Computed values

| Formula | Space group | Case | Method | Remark | Result |
|---|---|---|---|---|---|
| AlN | - | aluminum-site gold (Au_{Al}), charge +1, spin 3/2, about C3v symmetry, nucleus: N with 3 Al at 1.89 to 1.90 Å and 1 Au at 2.12 Å, 2.12 Å from the atom with the most spin | r2SCAN on HSE06 geometries | - | quadrupole coupling eQVzz/h of ¹⁴N 3.84 MHz; net spin on the atom (in its Voronoi cell) 0.401 electrons |
| ferroelectric orthorhombic HfO2 | - | hafnium-site strontium next to hafnium-site strontium (Sr_{Hf}–Sr_{Hf}), charge -1, spin 1/2, about C1 symmetry, nucleus: O with 1 O at 1.46 Å, 2 Hf at 2.08 to 2.56 Å and 2 Sr at 2.38 to 2.51 Å, part of the defect, 3.41 Å from the atom with the most spin | r2SCAN on HSE06 geometries | the electron may be partly the host's own | quadrupole coupling eQVzz/h of ¹⁷O -19.2 MHz; net spin on the atom (in its Voronoi cell) 0.000 electrons |
| bare MgO(100) | - | etch step SOCl2(g) → Cl (on 1 Mg) + SOCl (on 2 Mg and 1 O), with the surface's Mg-O parted (SOCl2 breaking its S-Cl bond), 1.41 nm² cell | transition-state theory on RPBE//r2SCAN+rVV10 | not checked against measurements; a lower path may exist | log10 of the rate of crossing the barrier in s⁻¹ (from the gas at 1 Torr, per free site, 25 °C) -15.1; log10 of the rate of crossing the barrier in s⁻¹ (from the gas at 1 Torr, per free site, 250 °C) -8.5; log10 of the rate of crossing the barrier in s⁻¹ (from the gas at 1 Torr, per free site, 600 °C) -4.7 |
| (2×1)-reconstructed Si(100) surface with each dimer atom capped by one H | - | Sb atom (in C4H12N2Sb; bonded to 2 N, and to Si of the surface) of the adsorbed product of the step Si-H* + Sb(NMe2)3 → Si-Sb(NMe2)2* + HNMe2, surface coverage 0.85 nm⁻² | HSE06 ΔSCF on r2SCAN+rVV10 geometries | not checked against measurements; the product may have lower forms; less sure, as electrons probably drifted into a level that the hole pulls down | core-level Sb 3d5/2 binding-energy shift (relative to Sb bonded to 3 N in gaseous Sb(NMe2)3) -1.45 eV |
| γ-InSe (R3m) with 3.12 % of the Se atoms substituted by Br, i.e. 5.3×10²⁰ Br per cm³ | - | bulk layered structure, periodic neutral dopants, site beside 3 In in the upper half of the layer (along z), host r2SCAN+rVV10 lattice, Wyckoff site symmetry 3m, SOC off | LAK on r2SCAN+rVV10 geometries | the same calculation in HSE06 missed its lab check; another form is close in energy, and other methods may prefer it; the sampled k-points may miss some valleys | rise of the absorption edge (undoped host with as many electrons in jellium) 0.749 eV; optical effective mass (undoped host with as many electrons in jellium) 0.352 m_e; unscreened plasma energy (undoped host with as many electrons in jellium) 1.44 eV |
| β-Si3N4 | No. 176 | silicon-site germanium next to silicon-site germanium (Ge_{Si}–Ge_{Si}), N↑ − N↓ equivalent to 1 μB at q = -1 and 0 μB at q = -2, higher-lying local minimum at q = -2 | DD-r2SCAN | one charge is never the lowest (negative U); such values missed their lab check | vertical photoionization energy (electron release from charge -2) 2.74 eV; vertical emission energy if radiative (hole capture at charge -2) 4.21 eV |
| zinc-blende AlAs | F-43m | O on As's site next to interstitial H, charge +2, Cs symmetry, local vibrational mode: the 6th highest of 7, in a phonon gap | r2SCAN | its lab check passed, but had no case like this | isotope shift of the harmonic wavenumber (¹⁸O in place of ¹⁶O at the defect's O) -6.2 cm-1 |
| HF-mediated Ga–N bond scission in the GaN model cluster Ga(OH)2(H2O)-NH2 in water | - | 3 additional explicit waters, etchant concentration 1 mol/L, via initial coordination of the entering group to the metal | PBE0-D3(BJ)/SMD//B3LYP-D4 | this method missed its lab check; includes the metal's uptake of water; the metal may hold too few waters | Gibbs energy of the reactant complex relative to the separated reactants (25 °C) 2.0 kJ/mol |
| gas-phase dissociative ionization e⁻ + Fe(chd)(CO)3 → Fe(chd)(CO)2⁺ + CO + 2 e⁻ | - | chd: 1,3-cyclohexadiene | ωB97M-V//ωB97X-D3(BJ) | not checked against measurements; far from the other functionals; the double hybrid and the other functionals disagree | thermochemical threshold energy at 0 K 7.83 eV |
| rutile GeO2 | P42/mnm | Y on Ge's site, charge +1, spin 1, about C2v symmetry, nucleus: Ge with 6 O at 1.79 to 1.94 Å, 1.94 Å from the atom with the most spin, mean of 2 alike | r2SCAN on HSE06 geometries | the isotropic part lacks core polarization | isotropic ⁷³Ge hyperfine coupling a 4.04 MHz; axial ⁷³Ge hyperfine coupling b (A∥ = a + 2b) 0.11 MHz |
| NiSi | No. 62 | As_Si-H_i pair, MnP-type structure, 96-site supercell, separation 2.15 Å, 2 shared host neighbours, H with 3 Ni and 1 Si neighbours | r2SCAN | - | shortest H-Ni distance 1.58 Å |
| non-crystalline In–Ga–Zn oxide with [In]:[Ga]:[Zn] = 2:3:1 | - | O atom (bonded to 1 In and 2 Zn at 1.90 to 2.07 Å), defect-free quenched configuration #8 | r2SCAN | such values missed their lab check; a learned potential made the glass | quadrupole coupling C_Q of ¹⁷O 5.70 MHz; field-gradient asymmetry η 0.61 |
| 4H-SiC | - | interstitial carbon next to interstitial carbon (C_{i}–C_{i}), 4H structure, net charge +1, Cs-symmetric geometry | RPBE at r2SCAN's lattice | - | bond length C-C (the shortest at the defect) 1.338 Å |
| Mn diffusion along the coincidence interface of Cu(001) with TiN(001) | - | domain-matched at 13:9 surface unit cells, 33.7° twist, TiN carrying strains of 1.5% and 1.5% | RPBE | the same calculation in r2SCAN missed its lab check; an idealized interface; may depend on the cell's width | migration barrier of the pair of substitutional Mn and a vacancy on Cu sites (along [110]) 1.14 eV; migration barrier of the pair of substitutional Mn and a vacancy on Cu sites (along [-110]) 1.14 eV; migration barrier of the Mn interstitial or interstitialcy (along [110]) 1.23 eV; migration barrier of the Mn interstitial or interstitialcy (along [-110]) 1.23 eV |
| w-Zn0.67Mg0.33O(0001) capacitor (W(110) electrodes, shorted, V = 0) | - | 8 cation planes thick, ordered alloy with zigzag chains of the rarer cation, bcc W strained to fit the film, single domain, planes counted from the interface that the polarization points away from | r2SCAN+rVV10 | not checked against measurements; the electrode is strained by up to 5.7%; an interface reacted | mean cation Bader charge in cation plane 7 1.40 e; mean cation Bader charge in cation plane 8 1.04 e |
| hexagonal La2O3 | P-3m1 | Zr on La's site next to interstitial H, charge 0, on the O site with 4 La at 2.37 to 2.45 Å | r2SCAN | such values missed their lab check | initial-state O 1s binding-energy shift from the perfect crystal (one atom 4.4 Å from the defect's centre) 0.34 eV |
| H3PO4-mediated Si–O bond scission in the SiO2 model cluster Si(OH)3-OSiH3 in water | - | microsolvated with 1 extra H2O, 1 mol·L⁻¹ etchant, associative (via adduct) | r2SCAN-D4/SMD//B3LYP-D4 | this method missed its lab check | Gibbs energy barrier at 25 °C (largest rise from the reactants or any minimum reached first) 65.1 kJ/mol; log10 of the Eyring rate per bond in s⁻¹ (25 °C, 1 mol/L of etchant) 1.4 |
| organosilicate glass (SiCOH) with CH3/Si = 1 (Si22C22O33H66 model) | - | reaction Si-CH3 + CH3OH → Si-OCH3 + CH4 of one molecule with one Si-CH3 bond, for one 1.85 Å Si–C bond selected for low transition-state energy, attacked Si coordinated by 2 O and 2 C, leaving C by 3 H and 1 Si, at 111°, 111° and 112° to the breaking bond | transition-state theory on r2SCAN+rVV10 | not checked against measurements; the glass is a bond-switching model; no tunnelling or back reaction | log10 of the prefactor in s⁻¹ (including the zero-point term, 25 °C) 14.3; log10 of the rate constant in s⁻¹ (once the molecule is beside the bond, 400 °C) -0.4; log10 of the rate per bond in s⁻¹ (in equilibrium with the gas at 1 bar, 400 °C) -6.0; log10 of the prefactor in s⁻¹ (including the zero-point term, 400 °C) 13.2; log10 of the rate constant in s⁻¹ (once the molecule is beside the bond, 900 °C) 5.1; log10 of the rate per bond in s⁻¹ (in equilibrium with the gas at 1 bar, 900 °C) -1.3 |
| hydroxylated wurtzite ZnO(0001), with 5.6 bridging OH per nm² | - | reaction OH* + H2O2 → OOH* + H2O (surface group's replacement), 1.08 nm² cell | rev-vdW-DF2//r2SCAN+rVV10 | not checked against measurements; no saddle was found; the barrier from the intact adsorbed state is unknown; the polar slab has an unscreened field; the product isn't quite the equation's | overall barrier (largest rise from any state to a later one, desorption included) 0.85 eV |
| ZrSiO4 | No. 141 | hydrogen interstitial next to the hydrogen interstitial (H_{i}–H_{i}), charge +1, spin 1/2, about C1 symmetry, nucleus: O with 1 Si at 1.62 Å and 2 Zr at 2.22 to 2.25 Å, 2.25 Å from the atom with the most spin | HSE06 | this charge is never the stable one | net p spin on the atom (in its PAW sphere) 0.002 electrons |
| a-Al2O3/a-InGaZnO4 stack | - | O atom (bonded to 1 H at 0.98 Å, 1 Ga at 1.92 Å and 2 In at 2.23 to 2.47 Å; bonded to the added H; 5.8 Å into the amorphous InGaZnO4 from the interface) at C on O's site with added H (charge +7; 4.6 Å into the amorphous InGaZnO4 from the interface) in a stack | HSE06 ΔSCF | atoms' shifts narrowly missed their lab check; one small model of the interface; includes a wider rearrangement of the stack; an unsure alignment; atoms move off their sites | core-level O 1s binding-energy shift (relative to the same atom without the defect) 2.87 eV |
| gas-phase ligand-exchange reaction InF3 + SiH(CH3)3 → InHF2 + SiF(CH3)3 | - | - | PBE0-D3(BJ)//ωB97X-D3(BJ) | not checked against measurements | activation enthalpy at 298 K (from separated reactants, singlet path) -31.0 kJ/mol |
| Si-doped AlN (P63mc, 1.39% of Al sites substituted, 6.7×10²⁰ cm⁻³) | - | periodic neutral dopants, r2SCAN lattice of the undoped material, dopant site symmetry m, SOC not included | TASK on r2SCAN geometries | not checked against measurements; another form is close in energy, and other methods may prefer it | magnetic moment per dopant 1 μB; magnetic moment on Si 0.12 μB; magnetic moment on Si's neighbors 0.12 μB |
| CH3O on the COD-covered Ru(0001) surface (1.3 COD nm⁻²) | - | 1.59 nm² cell, cod: 1,5-cyclooctadiene | r2SCAN+rVV10//rev-vdW-DF2 | the same calculation in rev-vdW-DF2 missed its lab check on clean surfaces; the clean surface's cell may differ in width | change in adsorption energy from the clean surface (positive if weaker) 0.14 eV |